r²SCAN gives double perovskite Sr2CaTeO6 a theoretical Eg^dir of 4.38 eV.
PBEsol predicts that Sc4NiPt2 in I4/mmm has a theoretical VBM–CBM gap of 0.00 eV.
r2SCAN+rVV10, for one domain at 0 K predicts that In2TeS2 in I41md has a magnitude of the longitudinal piezoelectric coefficient d33 along c of 8.4 pC/N.
Boltzmann equation in PET-OMat, on a structure that the potential relaxed and DFT didn't predicts that TlCrAsO6 in C2 (temperature: 300) has an average fractional linewidth Γ/ω at T = 300 K from the phonon BTE with an ML potential of 2.52 %, a κC/(κP + κC) at 300 K (phonon BTE, ML potential) of 8.31 %, a four-phonon scattering rate normalized to the total rate for heat-carrying phonons at 300 K (BTE with MLP force constants) of 5.1 % and a MFP below which phonons contribute 50% of κ_lat at 300 K (ML potential, BTE) of 19.4 nm.
r²SCAN predicts that Sr2InF7 in P21/c has a magnetization M of 0.00 Bohr magnetons per atom.
r²SCAN predicts that osmium diselenide in Pa-3 has a ρ_calc of 10.84 g/cc, a signed distance to the hull of all other phases (positive above) of -108 meV atom⁻¹, a crystal binding energy relative to isolated atoms of 4.66 eV per atom and a D(EF) of 0.02 per eV per atom. Measurements on it find a cohesive energy of 4.42 eV per atom (heats of formation).
r²SCAN gives stannite Cu2ZnGeS4 in I-42m a theoretical EP at the smallest direct gap of 1.91 eV.
r2SCAN+rVV10 predicts that NaCl-type scandium bismuthide has a volume of 26.8 Å^3/atom.
HSE06, with r2SCAN's spin-orbit correction predicts that CuZn2AlSe4 in I-42m has a theoretical bandgap of the photodiode absorber of 2.21 eV.
MPB, on r2SCAN with the gap of HSE06 gives yttrium heptatantalate in P-6c2 a min. pitch of two adjacent waveguides operating at 450 nm of 641 nm.
r²SCAN gives In6TeO12 in R-3 a shear modulus G of 66 GPa and an E-modulus of 175 GPa.
HSE06 gives potassium tetratitanate in C2/m a volume of 13.4 Å^3/atom.
r²SCAN predicts that nickel disilicide in Fm-3m has a bulk modulus B0 of 162 GPa.
AMSET without the carriers' screening of phonons (r2SCAN's bands fitted to HSE06's, with spin-orbit coupling) gives strontium metavanadate in Pbcn a relative contribution of polar optical phonons to electron scattering in the pure crystal at 900 K of 98 %, an n-type power factor anisotropy at 900 K (AMSET, best-axis peak over worst-axis value at the same doping) of 37.7, a (S²σ)_max along the best-performing axis (n-type, T = 900 K, AMSET) of 4.5 μW/(cm K²), an electron conductivity σn at 900 K (10¹⁹ electrons/cm³, AMSET) of 1 S/cm and an AMSET-calculated mobility at 900 K for an electron concentration of 10¹⁹ cm⁻³ of 0.0 cm² V⁻¹ s⁻¹.
r2SCAN+U gives Ca2La8Cr5Ti5O30 in P-1 a formation energy per atom of -3.36 eV per atom.
r2SCAN+DMFT at 600 K with a fixed double counting gives chromium(III) telluride in P-31c a relative resistivity variation (assumed scattering rate 1/τ → 0.1/τ) of 39 % and a paramagnetic-state electron thermal conductivity at 600 K from dynamical mean-field theory of 3.8 W m-1 K-1.